Simulation summary

AsPSeTeZr₂ (Cm) by MS-B86bl -> energy of mixing from Zr2As2TeSe and Zr2P2TeSe in the Imm2 structure 1.157 meV/atom